| Crystal | Symmetry | Case | Functional | Remark | Result |
|---|---|---|---|---|---|
| SiGe | No. 216 | Si primary knock-on atom (PKA), one 10.9 eV recoil event along [0.34 0.92 -1] in a 144-atom cell at 0 K, 4-fold coordinated by Ge, launched 49° from the vector to a bonded neighbour, initial line of flight passing 1.0 Å from the Si atom 3.8 Å ahead | PBEsol on r2SCAN geometries | not checked against measurements | excess potential energy ΔE_pot over the pristine lattice at the trajectory's highest-energy snapshot 7.70 eV |
| aqueous conversion of [Mn(HO2)2(H2O2)(OH)(H2O)2] (octahedral, quintet, ligand bound by 2 O and 1 OH, protonated at O ×3 and coordinated O) to [Mn(HO2)3(H2O)3] (octahedral, quintet, ligand bound by 3 O, protonated at O ×3) | - | balanced by liquid water; ligand, in any protonation state: peroxide | ωB97M-V/SMD//B3LYP-D4 with no outer waters | not checked against measurements | standard-state Gibbs free energy change (25 °C) -4.3 kJ/mol |
| otherwise adsorbate-free Si(001) 2×1 surface with one Sn atom in the subsurface directly under the adsorption site | - | reaction Cl* + H* → HCl(g) (recombinative desorption) at neighbouring atoms of two dimers in one row (Si-Cl and Si-H), 2.36 nm² simulation cell | rev-vdW-DF2//r2SCAN+rVV10 | not checked against measurements | energy of reaction to the separated products 2.19 eV |
| monoclinic HfO2 | - | H interstitial adjacent to a F dopant on an O site, on O bonded to 3 Hf at 2.08 Å on average, magnetization 1 μB per cell at charge +1 and 0 μB per cell at charge 0, not the lowest-energy form at charge +1 | HISS | one charge is never the lowest (negative U); one vibration describes it poorly; the host also self-traps holes; such values missed their lab check | PL FWHM (0 K, hole capture, initial charge 0) 0.57 eV |
| ZnInGaO4 | R3m | S on O's site, on the 3a site with 1 Ga + 3 Zn neighbours at a mean 1.98 Å | r2SCAN with HSE06 band edges | - | ZPL of the conduction-band-to-defect transition (initial charge state +1) 2.08 eV; Franck–Condon relaxation energy on electron trapping by the +1 charge state 0.47 eV; mean phonon energy ħω for electron capture at q = +1 56 meV; lower bound on the HR factor for electron capture at charge +1 8.5; configuration-coordinate crossing-point barrier for electron capture by the +1 charge state 1.37 eV; PL FWHM (300 K, electron capture, initial charge +1) 0.43 eV |
| amorphous 4:1:1 indium-gallium-zinc oxide | - | Ga atom (with a share of the trapped electrons; neighbours O at 1.88, 1.88 and 1.90 Å; nearest metal In at 2.77 Å; 1.32 Å from the defect) at an O vacancy (charge 0; the missing O was bonded to 2 In, 1 Ga and 1 Zn; nearest metals Ga at 1.3 Å, In at 2.0 Å, In at 2.4 Å, Zn at 2.5 Å and In at 3.5 Å) | HSE06 ΔSCF on r2SCAN geometries | not checked against measurements; a learned potential made the glass | Ga 2p XPS binding energy shift vs. the mean over Ga atoms in the defect-free film -0.10 eV |
| the reaction Rh(C2H5)(PF3)2* → Rh(C2H4)(PF3)2* + H* on Al/Rh-terminated RhAl(110) | - | - | r2SCAN+rVV10//rev-vdW-DF2 | the same calculation in rev-vdW-DF2 missed its lab check | forward barrier Ea,fwd, referenced to the adsorbed reactant 0.77 eV |
| reaction Pt(acac)* + H* → Pt* + Hacac* on Si-terminated PtSi(011) (axes b < a < c) | - | Hacac: acetylacetone (enol), acac: acetylacetonate | harmonic transition-state theory on rev-vdW-DF2 | this method missed its lab check on barriers; the barrier may be far too high, as the path may not begin at the reactant's lowest pose | log10 of the forward rate constant in site⁻¹ s⁻¹ at 200 °C and unit coverages -6.1; log10 of the forward rate constant in site⁻¹ s⁻¹ at 300 °C and unit coverages -2.4; log10 of the forward rate constant in site⁻¹ s⁻¹ at 400 °C and unit coverages 0.2; log₁₀(k_−1/s⁻¹), reverse step, per site with θ = 1 for each reacting adsorbate, T = 300 °C 6.9 |
| isolated neutral P–Sr diatomic system | - | different orbitals for different spins, lowest state found | scalar-relativistic r2SCAN | - | S² expectation value at an internuclear distance of 1.1 Å 0.75; S² expectation value at an internuclear distance of 1.2 Å 0.75; S² expectation value at an internuclear distance of 1.3 Å 0.75; S² expectation value at an internuclear distance of 1.4 Å 0.75; S² expectation value at an internuclear distance of 1.5 Å 0.75; S² expectation value at an internuclear distance of 1.6 Å 0.75 |
| clean RuAl(110) | - | Si atom (in ClSi; bonded to Cl, and to 2 Ru of the surface) of reacted Si2Cl6 (split into Cl3Si2 (on Ru) and 3 × Cl (on Al and Ru)), adsorbate coverage of 1.00 per nm² | r2SCAN on r2SCAN+rVV10 geometries | other products may be lower | Bader effective charge of silicon in the ground state 1.32 e; Bader charge on core-ionised Si, counting the hole's positive charge 0.29 e; Bader electrons gained by the adsorbate upon core-hole creation (overestimates the charge transfer) 1.76 |
| gaseous VF4 | - | - | ωB97M-V//PBE0-D3(BJ) | - | spin multiplicity of the ground state 2 |
| surface reaction P2(ads) → 2 P(ads) on Si-terminated IrSi(011) (lattice constants b < a < c) | - | - | harmonic transition-state theory on r2SCAN+rVV10//rev-vdW-DF2 | the same calculation in rev-vdW-DF2 missed its lab check on barriers | log10 k_fwd (s⁻¹) at 200 °C 4.4; log10 k_fwd (s⁻¹) at 300 °C 5.9; log10 k_fwd (s⁻¹) at 400 °C 6.9; log₁₀(k_−1/s⁻¹), reverse step, per site with θ = 1 for each reacting adsorbate, T = 300 °C 6.9 |
| uncovered (111) face of iridium | - | surface Ir atom (bonded to 9 Ir, and to N and Ta of the adsorbate; 0.2 Å above the adsorbate-free surface's top heavy atom) beside intact adsorbed Ta(NMe2)5, adsorbate coverage of 0.98 per nm² | r2SCAN ΔSCF on r2SCAN+rVV10 geometries | its lab check passed, but had no case like this; partly dissociated, with a bond stretched by over 18% | binding energy of the Ir 4f7/2 photoemission line (zero at the Fermi level, calibrated using one measured line) 60.67 eV; binding energy offset of the iridium 4f7/2 photoemission peak from the substrate's own peak -0.13 eV; initial-state part of BE(Ir 4f7/2) − BE(substrate Ir 4f7/2) -0.29 eV; final-state component of the Ir 4f7/2 CLS (referenced to the substrate line) 0.16 eV |
| gaseous AsHF2 | - | name: difluoroarsine | ωB97X-D3(BJ) | - | charge on the As atom from Hirshfeld population analysis (HPA) 0.43 e; charge on the H atom from Hirshfeld population analysis (HPA) -0.02 e; Hirshfeld net atomic charge on each fluorine -0.20 e |
| a regular Si-Si bond near the interface of SiO2 on Si(001) | - | 0.2 Å into the amorphous SiO2 from interface 2, total charge +1, reaction: Si-H-Si → Si-Si + H on a nearby anion | HISS | one path at one site in one model; not checked against measurements | forward activation energy 1.80 eV |
| CH3CO* + O* → CH2CO* + OH* step on the (110) surface of W | - | - | harmonic transition-state theory on RPBE//rev-vdW-DF2 | - | log10 of the forward rate constant in site⁻¹ s⁻¹ at 200 °C and unit coverages -3.5; log10 of the forward rate constant in site⁻¹ s⁻¹ at 300 °C and unit coverages -0.7; log10 of the forward rate constant in site⁻¹ s⁻¹ at 400 °C and unit coverages 1.2; log₁₀(k_−1/s⁻¹), reverse step, per site with θ = 1 for each reacting adsorbate, T = 300 °C 9.7 |